Formula, System, Method, Remark, Result
neutral Rh atom interacting with a neutral Hg atom in vacuum, "ΔE = E_pair − ΣE_atom, lowest electronic state identified", scalar-relativistic r²SCAN, not checked against measurements, potential energy of interaction with the atoms 2.6 Å apart -0.528 eV
an isolated pair of neutral Na and Re atoms, "lowest electronic state found, relative to the separate atoms", scalar-relativistic PBE0, not checked against measurements, potential energy of interaction with the atoms 0.6 Å apart 654.5 eV; potential energy of interaction with the atoms 0.7 Å apart 376.5 eV; potential energy of interaction with the atoms 0.8 Å apart 231.0 eV
neutral Si atom interacting with a neutral Se atom in vacuum, "ΔE = E_pair − ΣE_atom, lowest electronic state identified", scalar-relativistic LDA, not checked against measurements, potential energy of interaction with the atoms 0.5 Å apart 960.3 eV; potential energy of interaction with the atoms 0.6 Å apart 545.1 eV; potential energy of interaction with the atoms 0.7 Å apart 313.0 eV; potential energy of interaction with the atoms 0.8 Å apart 189.7 eV; potential energy of interaction with the atoms 0.9 Å apart 120.8 eV; potential energy of interaction with the atoms 1 Å apart 78.96 eV
neutral Zn atom interacting with a neutral Nb atom in vacuum, "ΔE = E_pair − ΣE_atom, lowest electronic state identified", scalar-relativistic ωB97M-V, not checked against measurements, potential energy of interaction with the atoms 0.7 Å apart 575.9 eV; potential energy of interaction with the atoms 0.8 Å apart 335.4 eV; potential energy of interaction with the atoms 0.9 Å apart 206.0 eV; potential energy of interaction with the atoms 1 Å apart 130.9 eV; potential energy of interaction with the atoms 1.1 Å apart 84.53 eV; potential energy of interaction with the atoms 1.2 Å apart 55.15 eV
an isolated pair of neutral C and Te atoms, "lowest electronic state found, relative to the separate atoms", scalar-relativistic Hartree-Fock, not checked against measurements, potential energy of interaction with the atoms 1 Å apart 63.95 eV; potential energy of interaction with the atoms 1.1 Å apart 41.09 eV; potential energy of interaction with the atoms 1.2 Å apart 25.06 eV; potential energy of interaction with the atoms 1.3 Å apart 14.36 eV; potential energy of interaction with the atoms 1.4 Å apart 7.440 eV; potential energy of interaction with the atoms 1.5 Å apart 3.133 eV
neutral Cs atom interacting with a neutral Re atom in vacuum, "ΔE = E_pair − ΣE_atom, lowest electronic state identified", scalar-relativistic PBE0, "not checked against measurements; lacks spin-orbit coupling, which matters here", potential energy of interaction with the atoms 1.2 Å apart 139.2 eV; potential energy of interaction with the atoms 1.3 Å apart 91.80 eV; potential energy of interaction with the atoms 1.4 Å apart 60.74 eV; potential energy of interaction with the atoms 1.5 Å apart 40.43 eV; potential energy of interaction with the atoms 1.6 Å apart 26.72 eV; potential energy of interaction with the atoms 1.8 Å apart 11.22 eV
neutral Rb atom interacting with a neutral Bi atom in vacuum, "ΔE = E_pair − ΣE_atom, lowest electronic state identified", scalar-relativistic MP2, "not checked against measurements; lacks spin-orbit coupling, which matters here", potential energy of interaction with the atoms 3 Å apart -0.447 eV
neutral Mg atom interacting with a neutral Rb atom in vacuum, "ΔE = E_pair − ΣE_atom, lowest electronic state identified", scalar-relativistic ωB97M-V, not checked against measurements, potential energy of interaction with the atoms 1.8 Å apart 7.939 eV; potential energy of interaction with the atoms 2 Å apart 5.014 eV; potential energy of interaction with the atoms 2.2 Å apart 3.345 eV; potential energy of interaction with the atoms 2.4 Å apart 2.207 eV; potential energy of interaction with the atoms 2.6 Å apart 1.414 eV; potential energy of interaction with the atoms 2.8 Å apart 0.870 eV
an isolated pair of neutral C and Mo atoms, "lowest electronic state found, relative to the separate atoms", scalar-relativistic MP2, not checked against measurements, potential energy of interaction with the atoms 0.4 Å apart 1002.8 eV; potential energy of interaction with the atoms 0.45 Å apart 724.9 eV; potential energy of interaction with the atoms 0.5 Å apart 537.6 eV; potential energy of interaction with the atoms 0.6 Å apart 309.8 eV; potential energy of interaction with the atoms 0.7 Å apart 180.7 eV; potential energy of interaction with the atoms 0.8 Å apart 104.7 eV
neutral Ti atom interacting with a neutral Cd atom in vacuum, "ΔE = E_pair − ΣE_atom, lowest electronic state identified", scalar-relativistic PBE0, not checked against measurements; the basis may hold a barely bound electron too tightly, potential energy of interaction with the atoms 0.25 Å apart 10808.0 eV
neutral Al atom interacting with a neutral In atom in vacuum, "ΔE = E_pair − ΣE_atom, lowest electronic state identified", scalar-relativistic ωB97M-V, not checked against measurements, potential energy of interaction with the atoms 0.5 Å apart 1201.4 eV; potential energy of interaction with the atoms 0.6 Å apart 693.2 eV; potential energy of interaction with the atoms 0.7 Å apart 429.6 eV; potential energy of interaction with the atoms 0.8 Å apart 274.7 eV; potential energy of interaction with the atoms 0.9 Å apart 170.9 eV; potential energy of interaction with the atoms 1 Å apart 107.2 eV
neutral Sr atom interacting with a neutral Te atom in vacuum, "ΔE = E_pair − ΣE_atom, lowest electronic state identified", scalar-relativistic LDA, not checked against measurements, potential energy of interaction with the atoms 1.3 Å apart 79.35 eV; potential energy of interaction with the atoms 1.4 Å apart 54.71 eV; potential energy of interaction with the atoms 1.5 Å apart 37.49 eV; potential energy of interaction with the atoms 1.6 Å apart 25.73 eV; potential energy of interaction with the atoms 1.8 Å apart 11.48 eV; potential energy of interaction with the atoms 2 Å apart 3.641 eV
neutral Co atom interacting with a neutral Te atom in vacuum, "ΔE = E_pair − ΣE_atom, lowest electronic state identified", scalar-relativistic Hartree-Fock, not checked against measurements, potential energy of interaction with the atoms 0.7 Å apart 663.8 eV; potential energy of interaction with the atoms 0.8 Å apart 410.5 eV; potential energy of interaction with the atoms 0.9 Å apart 261.8 eV; potential energy of interaction with the atoms 1 Å apart 167.1 eV; potential energy of interaction with the atoms 1.1 Å apart 106.9 eV; potential energy of interaction with the atoms 1.2 Å apart 70.08 eV
an isolated pair of neutral Os and Bi atoms, "lowest electronic state found, relative to the separate atoms", scalar-relativistic PBE0, not checked against measurements, potential energy of interaction with the atoms 1 Å apart 376.1 eV; potential energy of interaction with the atoms 1.1 Å apart 241.6 eV
neutral He atom interacting with a neutral Pd atom in vacuum, "ΔE = E_pair − ΣE_atom, lowest electronic state identified", scalar-relativistic MP2, not checked against measurements, potential energy of interaction with the atoms 0.3 Å apart 811.7 eV; potential energy of interaction with the atoms 0.35 Å apart 562.3 eV; potential energy of interaction with the atoms 0.4 Å apart 394.9 eV; potential energy of interaction with the atoms 0.45 Å apart 281.6 eV; potential energy of interaction with the atoms 0.5 Å apart 204.1 eV; potential energy of interaction with the atoms 0.6 Å apart 112.4 eV
neutral H atom interacting with a neutral Br atom in vacuum, "ΔE = E_pair − ΣE_atom, lowest electronic state identified", scalar-relativistic Hartree-Fock, not checked against measurements, potential energy of interaction with the atoms 0.05 Å apart 6786.6 eV; potential energy of interaction with the atoms 0.07 Å apart 4252.8 eV; potential energy of interaction with the atoms 0.1 Å apart 2496.0 eV; potential energy of interaction with the atoms 0.125 Å apart 1741.8 eV; potential energy of interaction with the atoms 0.15 Å apart 1268.2 eV; potential energy of interaction with the atoms 0.2 Å apart 726.0 eV